Computed values

When triclinic C15H26O3S [#1] (at 0.5 GPa) is calculated with evGW0@r²SCAN, the computed band gap is 7.33 eV.

We ran DFT (PBEsol) on Rb2CuVCl6 [P-3m1] and found that its volume is 24.2 Å³ per atom.